{"compound": "baddeleyite (ZrO2)", "system": "chlorine–strontium complex (ClO–SrZr)", "method": "r2SCAN", "remark": "Cl_O–Sr_Zr(+2) is lower with its parts further apart", "metastable triple donor level (+2/+3) above E_v [eV]": 0.32}
{"compound": "cubic diamond (C)", "system": "arsenic–arsenic complex (AsC–AsC)", "method": "HSE06", "remark": "As_C–As_C(0) is lower with its parts further apart; As_C–As_C(-1) is lower with its parts further apart", "metastable acceptor ionization energy (-1/0) [eV]": 5.04, "metastable acceptor level (-1/0) below E_c [eV]": 0.26}
{"compound": "rhombohedral AlLaO3", "space_group": "R-3c, #167", "system": "nitrogen–hydrogen complex (N_O–H_i)", "method": "HSE06", "metastable transition level (+3/+4) above E_v [eV]": 1.08, "metastable transition level (+3/+4) below E_c [eV]": 4.38, "metastable donor level (0/+1) above E_v [eV]": 1.01, "metastable donor ionization energy (0/+1) [eV]": 4.46}
{"compound": "monoclinic HfO2", "space_group": "P21/c", "system": "Nb on Hf's site next to interstitial O", "method": "r2SCAN", "remark": "Nb_Hf–O_i(+1) is lower with its parts further apart", "metastable donor level (0/+1) above E_v [eV]": 1.50}
{"compound": "α-quartz GeO2", "space_group": "P3121, #152", "system": "yttrium–yttrium complex (YGe–YGe)", "method": "r2SCAN", "remark": "Y_Ge–Y_Ge(-2) is lower with its parts further apart; Y_Ge–Y_Ge(-2) may not be converged", "metastable double acceptor level (-2/-1) above E_v [eV]": 2.24}
{"compound": "θ-Al2O3", "space_group": "C2/m, #12", "system": "vacancy–vacancy complex (VO–VO)", "method": "HSE06", "metastable double donor level (+1/+2) above E_v [eV]": 3.42, "metastable double donor level (+1/+2) below E_c [eV]": 3.15, "metastable donor level (0/+1) above E_v [eV]": 3.42, "metastable donor ionization energy (0/+1) [eV]": 3.15}
{"compound": "ZrSiO4", "space_group": "I41/amd, #141", "system": "lanthanum–lanthanum complex (LaZr–LaZr)", "method": "r2SCAN", "metastable acceptor ionization energy (-1/0) [eV]": 0.10, "metastable double acceptor level (-2/-1) above E_v [eV]": 0.48}
{"compound": "beta-Ga2O3", "system": "vacancy–vacancy complex (VO–VO)", "method": "HSE06", "remark": "v_O–v_O(+4) is lower with its parts further apart", "metastable transition level (+3/+4) above E_v [eV]": 2.54, "metastable transition level (+3/+4) below E_c [eV]": 1.66}
{"compound": "alpha-quartz SiO2", "space_group": "P3221", "system": "N on O's site next to a vacancy of O", "method": "HSE06", "remark": "N_O–v_O(0) is lower with its parts further apart", "metastable acceptor ionization energy (-1/0) [eV]": 3.69, "metastable acceptor level (-1/0) below E_c [eV]": 4.12}